First-principles data

r2SCAN meta-GGA run on Sr4Zr3(CN2)10 [P2221] finished: computed band gap Eg = 3.04 eV